YFe2B2C in I4/mmm was studied in r²SCAN, where its imaginary part of the interband dielectric function at 0.5 eV equals 71, its imaginary part of the interband dielectric function at 0.75 eV equals 38, its imaginary part of the interband dielectric function at 1 eV equals 29, its imaginary part of the interband dielectric function at 1.25 eV equals 19, its imaginary part of the interband dielectric function at 1.5 eV equals 19 and its imaginary part of the interband dielectric function at 2 eV equals 20. Rh2NiSi in Fm-3m was studied in r²SCAN, where its partial DOS of Rh 4d states at E_F per eV and Rh atom equals 0.48, its partial DOS of Ni 3d states at E_F per eV and Ni atom equals 1.06 and its partial DOS of Si 3p states at E_F per eV and Si atom equals 0.095. Ra4CeMn3O12 in R-3m was studied in r²SCAN+U, where its largest spin magnetic moment in an atom-centered sphere equals 2.59 Bohr magnetons. Within r²SCAN+rVV10, Rb2AgSb in Cmcm is found to have an average Bader volume of Rb of 31.3 Å³, an average Bader volume of Ag of 34.4 Å³ and an average Bader volume of Sb of 50.3 Å³. C9H9NO2 in P-1 was studied in r²SCAN+rVV10, where its zz component of the N electric-field-gradient tensor in its principal axis system equals -7.28 ×10²¹ V/m², its N-site field-gradient asymmetry parameter equals 0.38, its N NQCC (absolute value) equals 3.60 MHz and its highest-frequency N NQR line equals 3.04 MHz. YPd2Pt3 in P6/mmm was studied in r²SCAN, where its compression modulus equals 186 GPa. Within r²SCAN, KHoMo2O8 in Pbcn is found to have a number of 3p electrons per potassium atom in filled states of 6.0, a barycentre of the filled part of the K 3p band referenced to the valence band edge E_v of -10.84 eV, a number of 5d electrons per holmium atom in filled states of 1.1, a barycentre of the filled part of the Ho 5d band referenced to the valence band edge E_v of -2.98 eV, a number of 4d electrons per molybdenum atom in filled states of 3.4 and a barycentre of the filled part of the Mo 4d band referenced to the valence band edge E_v of -3.79 eV. Pb6BiSb2I3 in C2/m was studied in r²SCAN+rVV10, where its formation enthalpy equals -0.3 eV/atom. Within r²SCAN, EuGdH4 in P4/mmm is found to have a number of 5d electrons per europium atom in filled states of 1.6, an occupied Eu 5d band centre relative to E_F of -3.46 eV, a number of 4f electrons per europium atom in filled states of 6.8, an occupied Eu 4f band centre relative to E_F of -0.37 eV, a number of 5d electrons per gadolinium atom in filled states of 1.9 and an occupied Gd 5d band centre relative to E_F of -3.29 eV. Ni5Cu in P4/mmm was studied in r²SCAN, where its reflectance (λ = 450 nm) equals 66 %, its reflectance (λ = 550 nm) equals 67 %, its reflectance (λ = 633 nm) equals 69 % and its reflectance (λ = 650 nm) equals 70 %. Within r²SCAN, Sc4MgRuGa2 in R-3m is found to have a nearest-neighbour bond length d(Sc–Ru) of 2.66 Å, a nearest-neighbour bond length d(Sc–Ga) of 2.79 Å and a nearest-neighbour bond length d(Sc–Mg) of 2.99 Å. ScMoAl in Amm2 was studied in r²SCAN, where its DOS at E_F equals 0.70 per eV per atom. Within r²SCAN, TiPd15Sn4 in P4/mmm is found to have a maximum ρλ over the transport axes of 69.9 ×10⁻¹⁶ Ω m². Within r²SCAN, Fe2Co in P-3m1 (remark: metallic, and in good metals electrons carry most of the heat) is found to have a ratio of bulk modulus to shear modulus of 1.90, a v_l of 6.37 km s⁻¹, a shear sound velocity of 3.55 km s⁻¹, a Debye velocity of 3.95 km s⁻¹, a Θ_D of 522 K and a minimum phonon thermal conductivity of 1.5 W m-1 K-1. LaY9In2 in P4/mmm was studied in r²SCAN, where its maximum ρλ over the transport axes equals 49.9 ×10⁻¹⁶ Ω m². KNa3Au2Bi2 in Pm was studied in r²SCAN+rVV10 shifted to the HSE06 gap, where its n(0) equals 3.83, its electronic dielectric constant equals 14.7, its index of refraction n for 589 nm light equals 3.39, its long-wavelength Δn equals 1.587, its optical anisotropy Δn (589 nm) equals 1.138 and its direct absorption onset at α = 1 μm⁻¹ equals 1.03 eV. Within r²SCAN, Ta2Cr4Al3C3 in C2/c is found to have a DOS at E_F with SOC of 0.28 per eV per atom and a SOC-corrected cohesive energy of 5.52 eV/atom. Within HSE, ScMgPdIn in F-43m is found to have a calculated E_gap of 0.0 eV. Within r²SCAN, La2Au3InGe4 in P-4m2 is found to have a formation enthalpy of -0.6 eV/atom. Experimentally, SnS (Pnma) has a cohesive energy of 682 kJ/mol, or 3.53 eV per atom (heats of formation) and a formation enthalpy of -100 kJ/mol (298 K). Experimentally, SnS (orthorhombic, Pnma) has a density of 5.08 g/cm³. tin monosulfide in P-1 was studied in r²SCAN+rVV10, where its energy above hull (E_hull) equals 17 meV per atom, its cohesive energy per atom equals 3.78 eV/atom, its calculated density equals 5.05 g cm⁻³ and its energy of formation including the spin-orbit interaction equals -0.494 eV/atom. Within r²SCAN, CrFe14Al in P4/mmm is found to have a Cr atomic magnetic moment μ(Cr) of -2.66 Bohr magnetons and an Al atomic magnetic moment μ(Al) of -0.14 Bohr magnetons. TiNb2Zn6 in P6/mmm was studied in r²SCAN, where its Nb NQCC (absolute value) equals 154 MHz, its highest-frequency Nb NQR line equals 25.7 MHz, its zz component of the Zn electric-field-gradient tensor in its principal axis system equals 3.92 ×10²¹ V/m², its Zn-site field-gradient asymmetry parameter equals 0.41, its Zn NQCC (absolute value) equals 11.6 MHz and its highest-frequency Zn NQR line equals 3.37 MHz. Within r²SCAN, ZrIrPdGa in I-4m2 is found to have an average interband ε₂ between 800 and 2500 nm of 33. Within r²SCAN, Ni5PtSe8 in F-43m is found to have an average Bader volume of Ni of 11.3 Å³, an average Bader volume of Pt of 23.5 Å³ and an average Bader volume of Se of 21.6 Å³.